Simulation summary

With r2SCAN meta-GGA, we obtain for BaSn2Te3 [C2/c, monoclinic] a lowest ω_opt(Γ) (< 0 if imaginary) of 21.92 1/cm, a Tr(κL)/3 at room temperature of 0.786 W m⁻¹ K⁻¹ and an average lattice thermal conductivity of the isotopically pure crystal at room temperature of 0.790 W m⁻¹ K⁻¹.

Calculations on Li2PbSe2 [P-3m1, trigonal] with DFT (PBEsol) yield a lowest ω_opt(Γ) (< 0 if imaginary) of 64.80 1/cm, an average electronic part of the relative permittivity of 8.238, a Tr(κL)/3 at room temperature of 2.233 W m⁻¹ K⁻¹, a phonon thermal conductivity κph in the plane normal to c at room temperature of 2.150 W m⁻¹ K⁻¹, a phonon thermal conductivity along the c-axis at room temperature of 2.399 W m⁻¹ K⁻¹ and an average lattice thermal conductivity of the isotopically pure crystal at room temperature of 2.252 W m⁻¹ K⁻¹.

Calculations on TiMo2Ru [Immm, orthorhombic] with PET-MAD-S 1.6 (machine-learned potential) yield a lowest ω_opt(Γ) (< 0 if imaginary) of 120.9 1/cm.

With DFT (PBEsol), we obtain for MgGa2Se3Te [P1, triclinic] a lowest ω_opt(Γ) (< 0 if imaginary) of 65.65 1/cm, an average electronic part of the relative permittivity of 7.494 and a mean long-wavelength refractive index of 2.737.

With DFT (PBEsol), we obtain for TaNbN2 [P-6] a lowest ω_opt(Γ) (< 0 if imaginary) of 166.3 1/cm, a ρab (phonon-limited, 300 K) of 16.79 μΩ·cm, a c-axis electron-phonon resistivity at room temperature of 15.52 μΩ·cm, an e-ph coupling constant of 0.132 and an electronic mean free path ℓ at room temperature of 25.41 nm.

With HSE06 hybrid DFT, we obtain for V4CrMn [P4/mmm, tetragonal] a lowest ω_opt(Γ) (< 0 if imaginary) of 66.79 1/cm.

With DFT (PBEsol), we obtain for SrCaSSe [R3m, rhombohedral] a lowest ω_opt(Γ) (< 0 if imaginary) of 120.6 1/cm, an average electronic part of the relative permittivity of 5.350, a mean long-wavelength refractive index of 2.313 and a double refraction (ne − no) of -0.002.

Calculations on ZrRuNiSi2 [I-4m2, tetragonal] with HSE06 hybrid DFT yield a lowest ω_opt(Γ) (< 0 if imaginary) of 145.4 1/cm.

With DFT (PBEsol), we obtain for ZrGa2Ge [I4/mmm, tetragonal] a lowest ω_opt(Γ) (< 0 if imaginary) of 62.65 1/cm, a ρab (phonon-limited, 300 K) of 28.49 μΩ·cm, a c-axis electron-phonon resistivity at room temperature of 26.41 μΩ·cm, an e-ph coupling constant of 0.726 and an electronic mean free path ℓ at room temperature of 4.142 nm.

Calculations on BeO [P42/mnm] (+1.5% biaxial strain in the (110) plane) with r2SCAN+D3(BJ) yield a lowest ω_opt(Γ) (< 0 if imaginary) of 191.2 1/cm, an average electronic part of the relative permittivity of 2.883 and a mean long-wavelength refractive index of 1.698. Measurements on unstrained BeO (hexagonal, P63mc) find a refractive index of 1.719 (293 K). Measurements on unstrained BeO (wurtzite, P63mc) find an electronic permittivity of 2.95.

Calculations on kesterite Ag2ZnSiS4 (uniaxial strain ∥ [110]: +1.6%) with HISS yield a lowest ω_opt(Γ) (< 0 if imaginary) of 40.11 1/cm.

Calculations on 1T-SnSe2 [P-3m1] with DFT-LDA yield a lowest ω_opt(Γ) (< 0 if imaginary) of 127.4 1/cm.

With r2SCAN meta-GGA, we obtain for GaAlAs2 [P3m1, trigonal] (biaxially strained by +1% in the (0001) plane) a lowest ω_opt(Γ) (< 0 if imaginary) of 66.76 1/cm, a Tr(κL)/3 at room temperature of 41.74 W m⁻¹ K⁻¹, a phonon thermal conductivity κph in the plane normal to c at room temperature of 45.08 W m⁻¹ K⁻¹ and an average lattice thermal conductivity of the isotopically pure crystal at room temperature of 42.61 W m⁻¹ K⁻¹. In experiments on unstrained Al0.5Ga0.5As (alloy, F-43m), the thermal conductivity is 11 W/(m K) (alloy).

Calculations on Cl [P2_1/c, monoclinic] (3 GPa) with BEEF-vdW (remark: doubtful: it relaxed to a cell whose proportions differ from the given one's by over 8%) yield a lowest ω_opt(Γ) (< 0 if imaginary) of 80.34 1/cm.

With HISS, we obtain for Bi2O2Se [I4/mmm, tetragonal] (biaxially strained by +2% in the (100) plane) a lowest ω_opt(Γ) (< 0 if imaginary) of -52.15 1/cm.

Calculations on As3PSe6 [Pm] with rVV10 yield a lowest ω_opt(Γ) (< 0 if imaginary) of 52.57 1/cm.